r²SCAN+rVV10 gives the ligand transfer F* + Si(CH3)4 → CH3* + SiF(CH3)3, which hands CH3 to a top Sr atom (originally bonded to 7 F) on (111) surface of SrF<sub>2</sub> (in-plane supercell area: 1.29 nm2) a C-Sr separation at the saddle point (bond formed in the reaction) of 2.65 Å, a Si-F separation at the saddle point (bond formed in the reaction) of 1.69 Å, a Si-C separation at the saddle point (bond broken in the reaction) of 3.15 Å, a F-Sr separation at the saddle point (bond broken in the reaction) of 3.15 Å and a minimum possible magnitude of the TS imaginary frequency of 61 1/cm.